Calculated properties

MoHf₄Si₃ (I4/mcm) by r2SCAN => volume 17.2 Å³ per atom